Calculated properties

r2SCAN+rVV10 run on initially bare rutile GeO2(110), after adsorbing 0.9 HCl per nm², 1.07 nm² cell (remark: sensitive to the slab's thickness) finished: ⟨q_Bader⟩, added H, CN_O = 1 = 0.63 e, average H–O distance for added H with 1 bonded O neighbours = 0.983 Å